{"compound": "Cd3Mg2Cu2As4", "space_group": "P-3m1", "method": "PBEsol", "heat of formation [eV/atom]": -0.10}
{"compound": "MgP2", "space_group": "Cmce", "method": "LAK", "remark": "doubtful: it includes the strain energy of another functional's geometry", "heat of formation [eV/atom]": -0.43}
{"compound": "Ta3TiCr2Pt2", "space_group": "I4mm", "method": "HSE06", "heat of formation [eV/atom]": -0.24}
{"compound": "TiMo2VTe8", "space_group": "Pmm2", "method": "rev-vdW-DF2", "heat of formation [eV/atom]": -0.32}
{"compound": "CaSO", "space_group": "Imm2", "method": "RPA@r2SCAN", "heat of formation [eV/atom]": -1.95}
{"compound": "HfWS2Te2", "space_group": "P3m1", "method": "MS-PBEl", "remark": "doubtful: it includes the strain energy of another functional's geometry", "heat of formation [eV/atom]": -0.58}
{"compound": "BeCu2PbTe4", "space_group": "I-4", "method": "PBEsol", "heat of formation [eV/atom]": -0.10}
{"compound": "Hf6Bi2As", "space_group": "P-62m", "method": "r²SCAN", "heat of formation [eV/atom]": -0.39}